- Cu1 Pt1 Zr2 (space group Amm2): DFT (r2SCAN) enthalpy of formation -0.67 eV per atom